Within PBEsol, randomly placed Ni atoms on Si sites in Ni2Si (Pnma) (12.0 per 100 lattice sites, or 36% of the Si sites, begun with parallel moments) (remark: a cell changed shape, which a film might not allow) is found to have a shortest Si–Si distance of 2.72 Å, a shortest Si–Ni distance of 2.26 Å and a shortest Ni–Ni distance of 2.34 Å.